Calculated properties

amorphous phase of In-Ga-Zn-O with 3:1:1 cation stoichiometry, O atom (bonded to 3 In and 1 Ga; 3.29 Å from the defect) at an O vacancy holding two H (charge +2; as one H on metal and a hydroxyl; the missing O was bonded to 2 In and 2 Zn; nearest metals In at 2.0 Å, Zn at 2.2 Å, In at 2.4 Å, Zn at 2.7 Å and Zn at 3.1 Å) | r2SCAN (remark: not checked against measurements; a learned potential made the glass; without the cell's charged background, about 0.2 eV higher per unit of positive charge; with the core hole its sign may differ) | ΔE$_B$(O 1s, initial state) with respect to the pristine-film O average 0.32 eV | ΔE$_B$(O 1s, initial state) with respect to the same site in the defect-free cell 0.17 eV
(100) twin boundary in monoclinic HfO$_2$ | r2SCAN (remark: not checked against measurements) | grain boundary energy 0.073 J m⁻² | grain boundary excess volume per unit area 0.02 Å
bare Ru(0001), ordered monolayer of the sulfonic acid C12H26O3S (R-SO3H → RSO3* + ½ H2, R = dodecyl), 3.17 molecules per nm², 1 per cell | r2SCAN+rVV10 on rev-vdW-DF2 geometries (remark: not checked against measurements) | average reaction energy per adsorbate (uncoated surface and gas as reference, negative = favourable) -2.95 eV | work function of the bare surface 5.17 eV
HCl adsorbed on clean Si(100)-p(2×2) with tilted dimers, 0.8 molecules nm⁻², surface unit cell of 1.18 nm² | r2SCAN+rVV10 (remark: from a provisional projection) | pre-modification mean ICOHP of the Si-Si back bonds that survive, at surface Si that becomes bonded to 1 added Cl -5.75 eV | ⟨ICOHP⟩ of intact Si–Si backbonds, after modification, surface Si with 1 added Cl -5.28 eV
bare Pt(111), one impact of a neutral 4 eV Xe atom, incident at 45° from the normal, on a line that passes 0.94 Å from Pt at the top and 1.90 Å from Pt at the top, slab at 0 K, at the moment of the greatest force on the projectile | PBEsol on r2SCAN geometries (remark: not checked against measurements; one trajectory, not a mean) | potential energy change ΔE$_{pot}$ from the resting slab and far-off projectile 0.76 eV
β-Si$_3$N$_4$(0001) with 6.0 surface NH$_2$ and 6.0 surface NH species per square nanometre, reaction N-H* + B2H6 → N-B2H5* + H2 (first ligand exchange), surface cell area 1.50 nm² | RPBE//r2SCAN+rVV10 (remark: not checked against measurements) | adsorption energy before reaction, E(adsorbed) − E(separated) 0.11 eV | reaction energy at the most stable site found, from separated reactants to separated products -0.62 eV
the reaction Hf(N(CH3)2)2(NH)* + H* → Hf(N(CH3)2)(NH)* + HN(CH3)2* on Hf/N-terminated HfN(100) | rev-vdW-DF2 (remark: the program warned about an electronic state; the saddle is only one stage's, and another may be higher; DFT didn't follow the whole path) | d$_{TS}$(Hf-N), breaking bond 2.29 Å | r(N···H) of the newly forming bond in the transition structure 1.31 Å | abs(ν$_{imag}$) at the TS, rigid slab 1130 cm⁻¹ | q$_{Bader}$(ads) at the TS -0.42 e | zero-point vibrational energy correction to the forward reaction barrier -0.01 eV
amorphous SiO$_2$ with 4.1 × 10¹⁴ Si-CH$_3$ groups/cm², etch step (*O)2Si(CH3)2 + HF(g) → (*O)2SiF(CH3) + CH4(g) (HF replacing CH3), reacting Si: initial d(Si-O) = 1.64, 1.65 Å, d(Si-C) = 1.84, 1.85 Å, 1.84 Å bond broken, 1.45 nm² supercell | rev-vdW-DF2//r2SCAN+rVV10 (remark: not checked against measurements; one patch of a glass that a learned potential made; one site of one small amorphous model) | E$_{ads}$ = E(surface + reactant) − E(surface) − E(reactant) -0.39 eV